{"formula": "encounter complex of RhCl₃ and HN(CH₃)₂ in the gas-phase protolysis yielding Rh(N(CH₃)₂)Cl₂ and HCl", "case": "singlet", "xc": "ωB97X-D3(BJ)", "rhodium–chlorine distance for the bond that the reaction cleaves [angstrom]": 2.29, "Mayer bond order for the rhodium–chlorine bond that undergoes cleavage in the reaction": 0.86, "hydrogen–nitrogen distance for the bond that the reaction cleaves [angstrom]": 1.02, "Mayer bond order for the hydrogen–nitrogen bond that undergoes cleavage in the reaction": 0.93, "Rh–N separation for the bond created by the reaction [angstrom]": 1.97, "Mayer bond order (MBO) of the Rh–N bond created during the reaction": 0.76}